Computed values

Task: estimate the r²SCAN result for RbLi2Sb [R-3m].
Answer: average electron effective mass 0.24 mₑ

Task: estimate the r²SCAN result for In5P4Sb [Imm2].
Answer: average electron effective mass 0.05 mₑ

Task: estimate the PBEsol result for AgCu3O2 [P2].
Answer: average electron effective mass 0.90 mₑ

Q: What does PBEsol give for Mg2RaS2Te [Immm]?
A: The average electron effective mass is 0.34 mₑ.

Task: estimate the rev-vdW-DF2 result for FrNbS4Tl2 [I-42m] (remark: doubtful).
Answer: average electron effective mass 1.28 mₑ

Task: estimate the EV93 result for BrI3Sn [P2_1] (remark: doubtful).
Answer: average electron effective mass 1.30 mₑ

Task: estimate the PBEsol result for Se3Sr4Te [P4/mmm] (remark: doubtful).
Answer: average electron effective mass 0.34 mₑ

Q: What does LDA give for Ca3SnPb2Te6 [C2/m]?
A: The average electron effective mass is 0.11 mₑ.

Task: estimate the HSE06 result for LiRhSe2 [R-3m] (remark: doubtful).
Answer: average electron effective mass 0.56 mₑ

Q: What does N12 give for Cl6PdSr [R-3]?
A: The average electron effective mass is 2.49 mₑ.

Q: What does vdW-DF3-opt1 give for HgPb3Se2Te2 [P3m1]?
A: The average electron effective mass is 0.10 mₑ.

Q: What does r²SCAN+D3(BJ) give for O7Si2SrZr [Cmcm] (remark: doubtful)?
A: The average electron effective mass is 1.76 mₑ.

Q: What does r²SCAN give for Al3Lu4N7 [R3m]?
A: The average electron effective mass is 0.30 mₑ.

Q: What does LDA give for Ga5P2As3 [C2]?
A: The average electron effective mass is 0.05 mₑ.

Q: What does PBEsol give for Pb2SSe [P-4m2] (remark: doubtful)?
A: The average electron effective mass is 0.49 mₑ.

Q: What does vdW-DF-cx give for BiCs2LaSe4 [P2/m]?
A: The average electron effective mass is 0.33 mₑ.

Q: What does PBEsol give for I5LiRb4 [R-3m]?
A: The average electron effective mass is 0.31 mₑ.

Q: What does PBEsol give for GaS4ScSr [P4/nbm]?
A: The average electron effective mass is 0.30 mₑ.

Q: What does HSE06 give for Al5As5InSb [Cm] (remark: doubtful)?
A: The average electron effective mass is 0.21 mₑ.

Q: What does r²SCAN give for Ba2SrTiSn2O9 [P-3m1]?
A: The average electron effective mass is 0.83 mₑ.

Q: What does PBEsol give for CaMg2Se3 [P-3m1]?
A: The average electron effective mass is 0.39 mₑ.

Task: estimate the HSE06 result for AsCs3O4 [P6_3].
Answer: average electron effective mass 0.69 mₑ

Q: What does r²SCAN+SOC give for Ga5Sb3Se3 [Pmm2] (remark: doubtful)?
A: The average electron effective mass is 0.20 mₑ.

Task: estimate the PBEsol+D3 result for F6GeHg [R-3].
Answer: average electron effective mass 0.49 mₑ

Task: estimate the GAM result for CuGaC4P3N [R3m].
Answer: average electron effective mass 2.02 mₑ

Task: estimate the optB88-vdW result for CaWSe2O2 [I41].
Answer: average electron effective mass 0.88 mₑ

Task: estimate the LDA result for Ca3SeTe2 [P-3m1].
Answer: average electron effective mass 0.37 mₑ

Q: What does PBEsol give for PbS2Sn4Te4Zn [Cm]?
A: The average electron effective mass is 0.39 mₑ.

Q: What does TM give for HgMgO2 [R-3m] (remark: doubtful)?
A: The average electron effective mass is 0.45 mₑ.

Task: estimate the WC result for AgAlF6In2 [Fm-3m].
Answer: average electron effective mass 0.54 mₑ

Q: What does PBEsol give for O4Se3Y4 [Amm2]?
A: The average electron effective mass is 0.13 mₑ.

Task: estimate the rev-vdW-DF2 result for Ba5Se4Te [Immm] (remark: doubtful).
Answer: average electron effective mass 0.37 mₑ